| compound | symmetry | method | result |
|---|---|---|---|
| CoRuSc4 | I422 | Meep, on r2SCAN | wire-grid extinction ratio at 193 nm 10.6 dB; wire-grid transmittance at 193 nm 27 % |
| Ga3InSe4 | P6_3mc | r2SCAN+rVV10 | lattice thermal conductivity along a at 300 K by the Boltzmann equation in r2SCAN 16.53 W/(m K); lattice thermal conductivity along b at 300 K by the Boltzmann equation in r2SCAN 16.53 W/(m K); lattice thermal conductivity along c at 300 K by the Boltzmann equation in r2SCAN 0.69 W/(m K); free path beyond which half of the heat is carried at 300 K by the Boltzmann equation in r2SCAN 90.0 nm; mean lattice thermal conductivity with one isotope of each element at 300 K by the Boltzmann equation in r2SCAN 11.74 W/(m K); share of the heat-carrying phonons' scattering that is by four-phonon collisions at 300 K by the Boltzmann equation in r2SCAN 10.0 % |
| Cd2GeP4Sn | I-4 | r2SCAN+rVV10 | volume 23.7 Å³ per atom |
| Ag2CdSSnTe3 | Cm | r²SCAN | volume 31.3 Å³ per atom |